crystal & case & functional & remark & result \\
\hline
non-crystalline SiO$_{2}$ with 4.1 surface OH groups per square nanometer & reaction W(CO)6 → W(CO)5* + CO at a full inhibitor layer of (dimethylamino)trimethylsilane (bound by SiMe3(NMe2) + H* → SiC3H9* + C2H7N; 2.8 per nm²), less one molecule per cell,, 1.45 nm² cell, gas at 10 Pa & transition-state theory on r2SCAN+rVV10 & not checked against measurements; one patch of a glass that a learned potential made; the slab has a lower form; with estimated vibrations & log10 k$_{des}$ (k$_{des}$ in s⁻¹) for the gaseous product at 250 °C 12.9; log10 of the reaction probability per surface collision at 250 °C -15.6 \\
amorphous Si$_{3}$N$_{4}$ with 4.3×10¹⁴ cm⁻² NH$_{2}$ and 4.3×10¹⁴ cm⁻² NH & reaction N-H* + SiH3(nBu) → N-SiH2(nBu)* + H2 (SiH3(nBu) = butylsilane), 1.16 nm² cell, gas at 10 Pa & transition-state theory on ωB97M-V//r2SCAN+rVV10 & not checked against measurements; its edge-sharing tetrahedra may be unusually reactive; one patch of a glass that a learned potential made; the slab has a lower form & log10 k$_{des}$ (k$_{des}$ in s⁻¹) for the gaseous product at 250 °C 12.8 \\